Calculated properties

formula	space group	method	remark	result	measured
NiAs2S4	C2/m	r2SCAN+rVV10	-	volume per atom 20.2 Å³/atom	-
GaZr2MoN5	P1	r2SCAN	-	formation energy per atom -1.20 eV atom⁻¹	-
Fe4Co3Ni	P4/mmm	PBEsol+DMFT at 600 K with a fixed double counting, paramagnetic	-	paramagnetic DMFT band gap 0.0 eV; highest DMFT-calculated instantaneous local moment along the quantization axis 2.67 μB; largest long-time local moment (z component, paramagnetic DMFT) 2.40 μB	-
Cu5V2O10	P-3m1	r2SCAN+U, by a search for non-collinear orders	-	net magnetisation with non-collinear spins allowed 0.00 μB per formula unit	-
wurtzite MgTe	-	r2SCAN+rVV10	-	volumetric mass density 3.77 g/cc; energy above the lowest-energy combination of other phases -493 meV/atom; E_coh 3.19 eV atom⁻¹	density = 3.85 g/cm³ (wurtzite); MgTe (phase not stated): cohesive energy = 2.86 eV per atom (four-coordinate structure)
Bi2Sn2O5	P-1	r2SCAN+rVV10	-	volumetric mass density 8.16 g/cc; energy above the lowest-energy combination of other phases 63 meV/atom; E_coh 4.42 eV atom⁻¹; Fermi-level density of states 0.08 per eV per atom	-
SnMo2O6	C2/c	r2SCAN+U+rVV10	the magnetic order is undecided	magnetic moment per atom 0.22 μ_B/atom	-
Ta3Bi5	Cccm	r2SCAN+rVV10	-	formation energy per atom 0.02 eV atom⁻¹	-
BaMn2P2	I4/mmm	r2SCAN+rVV10	-	magnetic moment per atom 0.00 μ_B/atom	-
Sr2Sn2Te	R-3m	r2SCAN	-	formation energy per atom -1.16 eV atom⁻¹	-
Bi2B9S9	P2/m	r2SCAN+rVV10	-	volume per atom 16.3 Å³/atom	-
Pd2C	R-3m	r2SCAN	-	volume per atom 11.9 Å³/atom	-